Simulation summary

formula; space group; theory; ΔHf [eV/atom]
B2 FeCo; Pm3̄m; r²SCAN; -0.2
Na₁₂Mg₂W₃O₁₇; P1̄; r2SCAN+rVV10; -2.3
Ir₂O₃F; P321; r²SCAN; -0.9
Cu₄VO₄; P2₁/m; HSE; -1.1
CsGeI3; P212121; r²SCAN; -0.9
Ba₂MoTcO₆; I4/mmm; r²SCAN; -2.5
Ru₂P₂Se; P6₃/mmc; r2SCAN+rVV10; -0.4
MoTcP₂; Pmm2; r²SCAN; -0.6
Y₂CoSnO₆; P31m; r2SCAN+U+rVV10; -2.7
Zr5O3; C2; r²SCAN; -2.2
Rb₅S₃F; P4/ncc; r2SCAN+rVV10; -1.5
VSb₂Se₇; P1̄; HSE06+D3; -0.3